DFT results

Compound; Case; Method; Shortest bond from adsorbate Ti to surface Rh [Å]
TiF4(ads) on clean Rh(111); adsorbed as the whole molecule, 1.01 per square nanometre; rev-vdW-DF2; 2.45